crystal	system	theory	remark	ΔE_removal at the most favorable site found, with any ligands drawn from the surface [eV]
GaN(0001) with 75% of the surface Ga atoms terminated by NH2 and 25% by NH3, after replacement of 5.7 NH2/nm² with F	removal of one surface atom as GaF3(g), periodic surface cell, 1.05 nm² in area	rev-vdW-DF2//r2SCAN+rVV10	not checked against measurements; an upper bound; the polar slab has an unscreened field	7.55
Cl-adsorbed Al(111) (θ = 10.9 Cl/nm², initially adsorbate-free surface)	removal of one surface atom as AlCl(g), periodic surface cell, 0.83 nm² in area	RPBE//r2SCAN+rVV10	not checked against measurements; a rebuilt layer, which a real surface needn't reach; an upper bound	1.34
fluorine-modified amorphous InGaZnO4 (bare starting surface, 6.0 substitutions/nm², each replacing one O with 2 F)	removal of one surface atom as InF3(g), periodic surface cell, 1.16 nm² in area	r2SCAN+rVV10	not checked against measurements; an upper bound; one patch of a glass that a learned potential made	5.58
initially unpassivated, dimerized silicon (100) in the buckled p(2×2) structure, after adsorbing 5.1 fluorine atoms per nm²	removal of one surface atom as SiF2(g), periodic surface cell, 1.18 nm² in area	rev-vdW-DF2//r2SCAN+rVV10	not checked against measurements; an upper bound	4.03
clean (10-10) surface of AlN following HCl adsorption to a coverage of 4.3 molecules/nm²	removal of one surface atom as NH3(g), periodic surface cell, 0.93 nm² in area	r2SCAN+rVV10	not checked against measurements; an upper bound	6.43
initially adsorbate-free monoclinic HfO2(001) (restructured, HBr uptake of 5.7 molecules nm⁻²)	removal of one surface atom as HfBr4(g), periodic surface cell, 1.05 nm² in area	rev-vdW-DF2//r2SCAN+rVV10	not checked against measurements; a rebuilt layer, which a real surface needn't reach; an upper bound	3.32
RuAl(110) + 1.0 S/nm² (adsorbed on the bare surface)	removal of one surface atom as Ru(g), periodic surface cell, 1.00 nm² in area	RPBE//r2SCAN+rVV10	not checked against measurements; an upper bound; r2SCAN+rVV10's magnetism here may be an artefact	6.98
H-adsorbed Cu(100) (θ = 23.7 H/nm², initially adsorbate-free surface)	removal of one surface atom as Cu(g), periodic surface cell, 1.01 nm² in area	RPBE//r2SCAN+rVV10	not checked against measurements; a rebuilt layer, which a real surface needn't reach; an upper bound	3.12
F-adsorbed Mo(100) (θ = 10.1 F/nm², initially adsorbate-free surface)	removal of one surface atom as MoF4(g), periodic surface cell, 0.79 nm² in area	RPBE//r2SCAN+rVV10	not checked against measurements; an upper bound; r2SCAN+rVV10's magnetism here may be an artefact	4.71
β-Si3N4(0001) with 4.0 HF/nm² adsorbed on a surface initially bearing 6.0 F/nm² and 6.0 NH/nm²	removal of one surface atom as NH3(g), periodic surface cell, 1.50 nm² in area	RPBE//r2SCAN+rVV10	not checked against measurements; a rebuilt layer, which a real surface needn't reach; an upper bound	1.09
4H-SiC(0001), with one H on each top Si atom, after adsorbing 1.0 HCl per nm²	removal of one surface atom as SiCl(g), periodic surface cell, 0.98 nm² in area	rev-vdW-DF2//r2SCAN+rVV10	not checked against measurements; a rebuilt layer, which a real surface needn't reach; an upper bound; on the hexagonally stacked one of this polytype's two terraces	9.26
originally adsorbate-free (101) facet of anatase TiO2 after an uptake of 3.4 HF per nm²	removal of one surface atom as TiF4(g), periodic surface cell, 1.16 nm² in area	HSE06//r2SCAN+rVV10	not checked against measurements; a rebuilt layer, which a real surface needn't reach; an upper bound	4.36